[r²SCAN] m-HfO2(-111) (bare, then O exchanged for 2 Cl, 3.1/nm²), recoil ejection of Hf from the surface, kick along the outward normal to the Hf atom, which has 4 Hf-O and 2 Hf-Cl bonds to the surface and lies 2.33 Å below the highest atom, 1.31 nm² cell at 0 K (remark: not checked against measurements): vertical dissociation energy for removing a neutral hafnium atom at fixed geometry = 23.28 eV